Li2O6RuV (space group Pc), bands: r2scan | DFT (r2SCAN) | bandwidth W of the frontier d states: 2.27 eV | maximum hopping amplitude t_max of the frontier d bands: 0.344 eV | dimensionality of the strong-hopping network: 2 | frontier d-level spread: 0.22 eV
monoclinic O2V (space group P21/c), bands: r2scan | DFT (r2SCAN) | bandwidth W of the frontier d states: 2.67 eV | maximum hopping amplitude t_max of the frontier d bands: 0.290 eV | frontier d-level spread: 0.70 eV